| formula | space group | case | functional | remark | calculated band gap [eV] | measured |
|---|---|---|---|---|---|---|
| MnGaSe2Cl | P2/m | - | PBEsol | not the ground state | 0.00 | - |
| Sb2O5 | P21/c | at 10 GPa | LDA | - | 0.78 | Sb2O5 (phase not stated): band gap = 3.0 eV (anodic passive film on the metal) |
| YNiBi | F-43m | on the lattice of YPdBi | vdW-DF2 | - | 0.00 | - |
| hexagonal nickel selenide | P63/mmc | -2% biaxial strain in the (11-20) plane | PBE | - | 0.00 | - |
| ZrTiPb2 | Pmma | - | PBE | - | 0.00 | - |
| Mg2Zn2SeTe3 | Pmm2 | +1.8% shear strain between [001] and [010] | GLLB-SC | - | 2.28 | - |
| titanium tetrachloride (TiCl4) | P2/c | - | PBE+D3(BJ) | - | 2.39 | - |
| YScTa2O8 | P2 | +1.6% biaxial strain in the (001) plane | PBEsol | - | 4.10 | - |
| PbZnSSe | P4/mmm | on the lattice of PbCdSSe | HSE06 | - | 0.00 | - |
| In3BP2As2 | R3m | - | PBE+D3 | - | 0.00 | - |
| In2Ga3AlSb6 | Pmm2 | - | PBE | - | 0.00 | - |
| NiCu2Zn | P4/mmm | -1.5% uniaxial strain along [001] | PBE | - | 0.00 | - |
| SrAl2ZrO6 | R32 | - | PBE0@PBE | - | 6.13 | - |
| Na2Be3S4 | P-6m2 | -1.2% biaxial strain in the (0001) plane | HSE06@PBE | - | 3.41 | - |
| SnSiO4 | Pmn21 | +2.4% biaxial strain in the (001) plane, other dimensions held | PBE | - | 1.18 | - |
| TiZr2Ta5Si4 | Cmm2 | -3% uniaxial strain along [010] | r²SCAN | - | 0.00 | - |